DFT results

| formula | space group | case | functional | remark | result |
|---|---|---|---|---|---|
| oxidation of the Si–H bond in the SiGe cluster model Si(GeH3)(SiH3)2–H by H2O2 in aqueous solution | - | extra explicit H2O: 3, etchant: 1 mol/L, reaction type: multistep oxidation | LC-ωPBE-D3(BJ)/SMD//B3LYP-D4 | this method missed its lab check | activation free energy at 25 °C (largest rise from the reactants or any earlier minimum) 166.9 kJ mol⁻¹; decadic logarithm of the Eyring–Polanyi rate per bond in s⁻¹ at 25 °C with etchant at 1 mol dm⁻³ -16.4 |
| a-In–Ga–Zn–O with cation ratio In:Ga:Zn = 5:1:6 | - | O atom (bonded to 1 In, 1 Ga and 2 Zn; 3.16 Å from the defect) at an O vacancy holding one H (charge -1; as H on metal; the missing O was bonded to 1 In, 1 Ga and 2 Zn; nearest metals Ga at 1.5 Å, Zn at 1.9 Å, In at 2.0 Å, Zn at 2.7 Å and Zn at 2.8 Å) | r2SCAN meta-GGA | not checked against measurements; a learned potential made the glass; it may ionize in a larger cell; metals trap two of the electrons, and in HSE06 such forms are almost never as stable as charge +1; without the cell's charged background, about 0.2 eV higher per unit of positive charge; with the core hole its sign may differ | initial-state oxygen 1s core-electron binding energy minus its mean value in the film without defects -0.33 eV; initial-state contribution to the O 1s binding energy shift, referenced to the same atom with no defect present -0.34 eV |
| the reaction Ni(CH2CHCH2)(Cp)* → Ni(CH2CHCH2)* + (Cp)* on Ni-terminated δ-Ni2Si(100) (axes b < a < c) precovered with 3.8 Cl per nm² | - | 1.05 nm² cell | optB88-vdW//rev-vdW-DF2 | the same calculation in rev-vdW-DF2 missed its lab check on clean surfaces' barriers; the layer rearranges into a higher form than its reference, and a lower one may exist; close to its periodic image, so may depend on the cell's size; DFT didn't follow the whole path | barrier height from the adsorbed reactant to the transition state 0.41 eV; TS energy vs. gas-phase reactant -1.88 eV; transition-state destabilisation relative to the clean surface, both energies referenced to the gas (positive = less stable) 0.94 eV |
| indium gallium oxide (amorphous, 1 In per 2 Ga) | - | O atom (of a hydroxyl; neighbours Ga at 1.89 Å (which has 5 O), Ga at 1.94 Å (4 O); H at 0.984 Å; 0.98 Å from the defect) at an O vacancy holding two H (charge +2; as one H on metal and a hydroxyl; the missing O was bonded to 3 Ga; nearest metals Ga at 2.0 Å, Ga at 2.1 Å, Ga at 2.3 Å, Ga at 2.8 Å and Ga at 3.1 Å) | HSE06 on r²SCAN geometries | such values missed their lab check; a learned potential made the glass | ¹⁷O QCC (C_Q) 7.50 MHz; electric field gradient asymmetry parameter 0.51 |
| aqueous conversion of [Mn(C6H4O2)2(H2O)]²⁻ (distorted trigonal bipyramidal, sextet, ligand bound by 4 phenolic O) to [Mn(C6H4O2)2(H2O)2]²⁻ (square pyramidal, sextet, ligand bound by 3 phenolic O) | - | balanced by liquid water; ligand, in any protonation state: catecholate | ωB97M-V/SMD//B3LYP-D4 with no outer waters | not checked against measurements | standard Gibbs free energy change at 25 °C 17.5 kJ mol⁻¹ |
| single Mo impurity atom in glassy SiOₓ with x = 1.75 | - | net charge +2, Fermi energy at midgap, cell average over ground-state sites | r²SCAN+rVV10 on r²SCAN geometries | not checked against measurements; the glass is a bond-switching model | E_sol (ref. bulk Mo) 6.46 eV; insertion energy relative to an isolated Mo atom 0.48 eV |
| Al(C2H5) on the Al/Cu-terminated η2-CuAl(001) surface, with a the longest and b the shortest cell axis | - | - | rev-vdW-DF2 | - | net charge of the adsorbed species by Bader analysis 0.46 e; ΔΦ_ads at an area of 1.23 nm² per adsorbate 0.20 eV; top harmonic vibrational frequency of the adsorbed species 2983 cm⁻¹ |
| HfSiO4 | I41/amd | Si on Hf's site next to a vacancy of Hf, charge -1, spin 1/2, about C1 symmetry, nucleus: O with 1 Si at 1.70 Å and 1 Hf at 2.36 Å, with the most spin | PBEsol on HSE06 geometries | - | isotropic hyperfine interaction with the oxygen-17 nucleus -17.6 MHz; uniaxial hyperfine constant b of the oxygen-17 nucleus (A∥ = a + 2b) -87.8 MHz; electric quadrupole interaction constant eQV_zz/h of O-17 -8.94 MHz; N↑ − N↓ in the atom's Voronoi cell 0.603 electrons |
| surface reaction Si2H6* → SiH3SiH2* + H* on CsCl-type RuSi (110), Ru/Si-terminated, carrying 14.4 Si per nm² beforehand | - | slab area 0.97 × 10⁻¹⁴ cm² per cell | optB88-vdW//rev-vdW-DF2 | the same calculation in rev-vdW-DF2 missed its lab check on clean surfaces' barriers | barrier height from the adsorbed reactant to the transition state 0.71 eV; TS energy vs. gas-phase reactant 0.25 eV |
| clean monoclinic HfO2(-111) surface | - | C atom (bonded to 3 F and C; one of 2 alike) of intact adsorbed hexafluoroacetylacetone (enol), coverage 0.76 × 10¹⁴ cm⁻² | r²SCAN ΔSCF on r²SCAN+rVV10 geometries | not checked against measurements; at best metastable, as a reacted form is lower | C 1s core-level shift relative to C bonded to 3 F and C in gas-phase Hhfac, averaged over 2 such atoms -1.32 eV; initial-state part of the C 1s shift (relative to C bonded to 3 F and C in gaseous Hhfac, a mean over 2 such atoms) -0.15 eV; final-state (screening) part of the C 1s shift (relative to C bonded to 3 F and C in gaseous Hhfac, a mean over 2 such atoms) -1.17 eV |
| subsurface B_i in NbSi2(10-12) (Si termination) | - | 1.0 B/nm², most stable site at a depth of 2.15–4.3 Å | rev-vdW-DF2 | - | h_B above the clean-surface top atomic plane -3.60 Å; nearest B–Si separation 2.01 Å; partial charge on B from Bader analysis -1.80 e |
| V2N | P-31m | Ta diffusing by the vacancy mechanism, substituting for V, as a complex with a vacant V site | PBEsol on r²SCAN geometries | not checked against measurements; activation energies built on it missed their lab check | activation energy for migration within the (001) plane 2.88 eV; upper-bound activation energy for migration in three dimensions 2.95 eV; peak energy of the highest impurity–vacancy exchange step, measured from the most strongly bound impurity–vacancy pair 2.56 eV |
| amorphous Ga-Zn oxide (Ga:Zn = 1:1) | - | Zn atom (bonded to 4 O at 1.87 to 2.08 Å), defect-free, quenched sample 3 | HSE06 on r²SCAN geometries | such values missed their lab check; a learned potential made the glass | ⁶⁷Zn NQCC (C_Q) -23.5 MHz |
| indium gallium oxide (amorphous, 1 In per 5 Ga) | - | In atom (bonded to 5 O; to 6 O without the defect; 3.14 Å from the defect) at an O vacancy holding two H (charge 0; as two H on metals; the missing O was bonded to 3 Ga; nearest metals Ga at 1.9 Å, Ga at 1.9 Å, Ga at 2.1 Å, Ga at 3.1 Å and Ga at 3.6 Å) | HSE06 on r²SCAN geometries | such values missed their lab check, which had only other elements; a learned potential made the glass | C_Q (e²qQ/h) of ¹¹⁵In -292 MHz |
| (2×1) Si(100) with one fluorine atom chemisorbed on each atom of the surface dimers | - | etch step (*Ge)2(*GeF)SiF + F2(g) → (*Ge)(*GeF)SiF2 + *GeF (F2 breaking the Si-Ge back bond; Ge in place of three of the site's Si neighbours), simulation box with 1.18 nm² in-plane area | r²SCAN+rVV10 | - | change in perpendicular dipole moment per cell from the starting surface to the end of the step (positive towards the vacuum, any evolved gas removed) -0.12 e Å |
| C | Fd-3m | W_C, charge +1, spin 1/2, about D2d symmetry, nucleus: W with 12 C at 1.86 to 2.60 Å, part of the defect and with the most spin | PBEsol on HSE06 geometries | transition-metal guests' couplings missed their lab check; much of the isotropic part may be the PAW potential's error; the PAW potential made test molecules' isotropic parts too large; the orbital term is left out, and may be large; the isotropic part lacks core polarization | isotropic component of the ¹⁸³W hyperfine interaction -46.5 MHz |